Calculated properties

Within r²SCAN with HSE06 band edges, ZrMo2 on Ga2AsP(001) (remark: this method failed its lab check) is found to have an electron barrier of 0.99 eV and a hole barrier of 0.81 eV. Within r²SCAN+rVV10, a TiAl(101)/Pt-ended PtCoO<sub>2</sub>(0001) stack is found to have a spacing of 2.00 Å. a tetragonal HfH<sub>2</sub>(112) contact to tetragonal InGaP<sub>2</sub>(100) [zincblende (110)] was studied in r²SCAN+rVV10 with HSE06 band edges (remark: this method failed a lab check: a barrier's change between two metals on one substrate), where its electron barrier equals 1.06 eV and its hole barrier equals 0.72 eV. Within r²SCAN with hybrid band edges, a-Y<sub>0.8</sub>Si<sub>0.2</sub>O<sub>1.6</sub> on ML WSe<sub>2</sub> (remark: a learned potential made the glass; this method failed its lab check) is found to have an electron barrier of 2.664 eV and a hole barrier of 1.844 eV.